Calculated properties

r2SCAN meta-GGA predicts that a (1 0 0)-oriented tetragonal Cd₃SnSe₄ surface (I4̄2m) (9.4 Å slab) has an IP of 5.4 eV.

BEEF-vdW predicts that the (11-20) surface of CaLaAsSe (R3m) (12.8 Å film) (remark: doubtful: it includes the strain energy of another functional's geometry) has a γ_surf of 1.0 J m-2.

HSE06 hybrid DFT predicts that a zinc-for-indium substitution in cubic La₆In₂C (Fm3̄m) (1 out of 8) has a substitution energy E_sub of 1.4 eV.

r2SCAN+D3(BJ) predicts that a sheet of LaHCl2 (R3m) (2 layers) has an electron affinity (EA) of 3.2 eV.

r2SCAN meta-GGA predicts that the (101) surface of Cu2SiSe4 (I-42m) (14.2 Å film) has a work function Φ of 5.7 eV.

PET-OMat-S (machine-learned potential) predicts that tetragonal Ti₂V₁₃W₁₂ (I4/mmm) (dopants close together) has a pairwise interaction energy ΔE_int (positive = repulsive) of -0.013 eV.

r2SCAN-L predicts that a lead-for-tin substitution in monoclinic SrSnGeO₅ (C2/c) (1 out of 4) (remark: doubtful: it includes the strain energy of another functional's geometry) has a substitution energy E_sub of 2.6 eV.

HSE06 hybrid DFT predicts that monoclinic La₂HfO₅ (C2/c) has a length of lattice vector a of 11.73 angstrom, a b of 5.611 angstrom, a lattice parameter c of 7.868 angstrom and a lattice angle β of the conventional cell of 110.4 °.

DFT (PBEsol) gives a (1 1 0)-oriented tetragonal Ti₂FeIr surface (P4/mmm) (4.2 Å slab) a calculated band gap of 0.0 eV.

HSE06 hybrid DFT predicts that a neutral native tin interstitial in tetragonal CaSn₂Sb (P4/mmm) (32-atom cell, μ_i = μ_i(pure element)) (remark: doubtful: it includes the strain energy of another functional's geometry) has a formation energy of 1.5 eV.

r2SCAN+SOC gives a (0 0 1)-oriented monoclinic TaRh surface (P2/m) (18.1 Å slab) a work function Φ of 4.5 eV.

r2SCAN meta-GGA predicts that a neutral aluminum antisite on the chromium site in rhombohedral Mn₂Cr₃AlSe₈ (R3̄m) (28 atoms/cell) has an average nearest-neighbor outward relaxation at the defect site of 0.002 angstrom and a max. displacement of host atoms of 0.012 angstrom.